First-principles data

AgLaO3 (Pm-3m) by LAK (remark: doubtful: it includes the strain energy of another functional's geometry) => formation energy -1.8 eV per atom